We ran SevenNet-l3i5 (machine-learned potential) on Ru2LaKO6 (P4/mmm) (-2% biaxial strain parallel to (100)) and found that its E_strain is 9.868 meV per atom and its average of the two in-plane principal stresses (tension taken as positive) is -6.237 GPa. We ran PBE on Cu3Pt2CoFe2 (Pmm2) and found that its density of electronic states g(E) within roughly 0.2 eV on either side of the Fermi level is 0.702 states/eV per atom, its spin polarisation near the Fermi level is -60.78 % and its highest spin magnetic moment among all atomic sites is 2.953 μB. We ran PBE on NaLaHf2O6 (Amm2) (at 4 GPa) and found that its lattice parameter a is 8.224 Å, its cell length b is 5.723 Å, its cell length c is 5.765 Å, its crystal density is 7.525 g cm⁻³, its average distance from each atom to its closest neighbor is 2.138 Å and its minimum distance from Na to its nearest neighbors is 2.530 Å. When ordered Mg3As1.5P0.5 (R-3m) is calculated with PET-MAD-S 1.6 (machine-learned potential), the formation energy is -0.62 eV atom⁻¹.